DFT results

formula & space group & case & lab value & theory & remark & surface energy σ [J/m2] \\
\hline
zinc-blende InSb (110) surface & F-43m & t_film = 11.7 Å & - & BLYP & doubtful: it includes the strain energy of another functional's geometry & 0.25 \\
MoWSi4 (010) surface & Cmmm & t_film = 15.8 Å & - & SevenNet-0 (machine-learned potential) & - & 1.16 \\
NbTaTe8 (100) surface & P422 & t_film = 13.0 Å & - & LDA & doubtful: it includes the strain energy of another functional's geometry & 0.24 \\
EuCo2As2 & I4/mmm & (101) surface, 11.1 Å film & - & GGA-PBEsol & - & 1.28 \\
CuPt-ordered GaInP2 (11-20) surface & R3m & t_film = 6.0 Å & - & LDA & doubtful: it includes the strain energy of another functional's geometry & 0.88 \\
Ti2Zr (10-10) surface & P6/mmm & t_film = 16.1 Å & - & GGA-PBEsol & - & 2.22 \\
gupeiite (Fe3Si) & - & (110) surface, t_film = 7.8 Å & - & GGA-PBEsol & - & 2.60 \\
Ga2Zr3 (100) surface & P4/mbm & t_film = 7.3 Å & - & GGA-PBE & doubtful: it includes the strain energy of another functional's geometry & 2.06 \\
Mo2ZrN3 (010) surface & Cmc2_1 & t_film = 22.5 Å & - & GGA-PBEsol & - & 1.94 \\
alpha-quartz GeO2 (0001) surface & P3_221 & t_film = 5.6 Å & - & GGA-PBE & doubtful: it includes the strain energy of another functional's geometry & 1.68 \\
PbSnS2 & R-3m & (11-20) surface, 8.4 Å film & - & GGA-PBE & - & 0.16 \\
Al4GaAs5 (010) surface & Cm & t_film = 8.0 Å & - & r²SCAN & - & 0.82 \\
GaInSb2 (11-20) surface & P3m1 & t_film = 8.9 Å & - & r2SCAN+rVV10 & doubtful: it includes the strain energy of another functional's geometry & 0.50 \\
FeB-type PtY (001) surface & - & t_film = 11.0 Å & - & r²SCAN & doubtful: it includes the strain energy of another functional's geometry & 1.49 \\
beta-Si3N4 (0001) surface & - & t_film = 7.3 Å & Si3N4 (phase not stated): mean surface energy 1.8 J/m² (clean powder surface) & r2SCAN+D3(BJ) & doubtful: it includes the strain energy of another functional's geometry & 3.23 \\
Nb2Cr2CN & P4mm & (110) surface, 6.4 Å film & - & r²SCAN & doubtful & 2.07 \\
CaZrSb2 & R-3m & (11-20) surface, 6.3 Å film & - & GGA-PBE & - & 0.89 \\
ZrTa2C3 & Immm & (001) surface, 9.6 Å film & - & vdW-DF-cx & doubtful: it includes the strain energy of another functional's geometry & 4.22 \\
2H-AlN (10-10) surface & - & t_film = 16.3 Å & - & optB86b-vdW & doubtful: it includes the strain energy of another functional's geometry & 2.52 \\
γ-MoC (11-20) surface & - & t_film = 7.3 Å & - & LDA & - & 4.02 \\
ZnTe & F-43m & (110) surface, 13.1 Å film & surface energy 0.56 J/m² ((110) face, fracture energy, fracture experiments) & GGA-PBE & - & 0.25 \\
orthorhombic RuB2 (100) surface & - & t_film = 5.7 Å & - & r²SCAN & - & 2.65 \\
In2CO & P3m1 & (11-20) surface, 5.6 Å film & - & GGA-PBE & - & 0.94 \\
AlIn2P3 (11-20) surface & P3m1 & t_film = 6.2 Å & - & PBEsol+D3 & doubtful: it includes the strain energy of another functional's geometry & 0.94 \\
rhombohedral Bi & R-3m & (0001) surface, 7.8 Å film & Bi (phase not stated): mean surface energy 0.501 J/m² (509 to 518 K) & PBE+D3(BJ) & doubtful: it includes the strain energy of another functional's geometry & 0.41 \\
AlInO3 (010) surface & Cc & t_film = 6.1 Å & - & GGA-PBE & - & 1.13 \\
Ga3As2Sb & Imm2 & (100) surface, 4.1 Å film & - & PET-OMat-S (machine-learned potential) & - & 0.40 \\
ZnCd4S3Se2 (100) surface & Imm2 & t_film = 6.2 Å & - & LDA & - & 0.52 \\
Ga4InP5 (11-20) surface & R3m & t_film = 5.9 Å & - & LDA & doubtful: it includes the strain energy of another functional's geometry & 0.98 \\
rock-salt TiN & Fm-3m & (001) surface, 6.4 Å film & - & GGA-PBEsol & doubtful: it includes the strain energy of another functional's geometry & 1.55 \\
beta-MoSi2 & P6222 & (0001) surface, 8.8 Å film & - & PET-OMat-S (machine-learned potential) & - & 1.71 \\
Mn2LaSi2 (101) surface & I4/mmm & t_film = 11.1 Å & - & LDA & doubtful: it includes the strain energy of another functional's geometry & 2.00 \\